First-principles data

r²SCAN + T-matrix predicts that Hf<sub>Si</sub> in 4H-silicon carbide (neutral defect on a quasi-cubic Si site of the 4H lattice) (remark: not checked against measurements) has a resonance frequency for phonon scattering of 3.3 THz.
r²SCAN + T-matrix gives H<sub>N</sub> in GaN (gallium nitride) (neutral charge state, relaxed off-site H, interstitial-vacancy-like configuration) (remark: not checked against measurements) a resonance frequency for phonon scattering of 2.5 THz.